With PBEsol, we obtain for the (100) surface of TiV2N (P4/nmm) (9.0 Å film) a WF of 3.62 eV.

With vdW-DF-cx, we obtain for an AgAl₃(100) slab (Pmmn) (8.7 Å slab) a WF of 3.80 eV.